DFT results

Compound; Symmetry; Case; Method; Remark; Result
RuAl (ruthenium aluminide); Pm3̄m; Si diffusing by the vacancy mechanism, on Al's site, paired with a vacancy of Al; RPBE on r²SCAN geometries; "not checked against measurements; a structure wasn't relaxed in its final electronic state; an upper bound; activation energies built on it missed their lab check"; "E_m (3D) 2.85 eV; energy of the highest solute–vacancy exchange transition state above the lowest-energy solute–vacancy pair 2.48 eV"
Rh₂Si; Pnma; Si vacancy (V_Si); r²SCAN; this method missed its lab check on diffusion in compounds; "migration energy along a 2.63 eV; diffusion activation energy Q along the a axis, defect formation plus migration, stoichiometric composition at 300 °C 4.06 eV"
diffusion of the Al self-interstitial in bulk NiAl; -; -; r²SCAN; "this method missed its lab check; the defect's lowest form includes an antisite, and might come apart"; activation energy for migration 0.37 eV
c-silicon; -; V_Si-mediated Ge_Si diffusion, path: the lowest for long-range travel, charge 0; HSE; -; migration energy barrier 0.64 eV
TaC; Fm-3m; Li migration by the interstitial mechanism; PBEsol on r²SCAN geometries; not checked against measurements; "E_m (3D) 1.94 eV; highest saddle-point energy along the Li diffusion path relative to bulk Li 6.38 eV"
diffusion of the Si self-interstitial along the (112)[1-10] symmetric tilt grain boundary in C11b MoSi2; -; -; GGA-PBEsol; not checked against measurements; "migration barrier along [11̄0] 1.52 eV; migration barrier along [111̄] 1.14 eV; minimum migration barrier over directions, relative to the bulk value 0.72 eV; migration barrier in the easiest direction minus the bulk's, plus the segregation energy -3.92 eV"
CuAl₂ (copper dialuminide); I4/mcm; Fe diffusing by the vacancy mechanism, on Al's site, paired with a vacancy of Al; PBEsol on r²SCAN geometries; "not checked against measurements; an upper bound; a lower path may be missing; activation energies built on it missed their lab check"; "activation energy for migration within the (110) plane 0.85 eV; upper bound on the 3D migration barrier 1.12 eV; energy of the highest solute–vacancy exchange transition state above the lowest-energy solute–vacancy pair 0.81 eV"
Al₃Ti (titanium trialuminide); I4/mmm; paired Al and Ti vacancies, D022 structure; GGA-PBEsol; the same calculation in r2SCAN missed its lab check on diffusion in compounds; "activation energy for migration within the ab plane 1.33 eV; activation energy for diffusion in the basal plane (formation + migration), stoichiometric crystal at 300 °C 4.81 eV"